Compound	Space group	Case	Functional	Volume [Å³/atom]
GaAlP2	P-4m2	-	DFT (PBE)	21.1
tetragonal Al₃PSb₂	I4̄m2	-	WC	25.9
Ge3Hf3N8	P-6	-1% biaxial strain in the (0001) plane	DFT (PBE)	14.7
monoclinic InGaAl₆N₈	Pm	uniaxial strain ∥ [010]: -1.2%	PET-MAD-S 1.6 (machine-learned potential)	11.1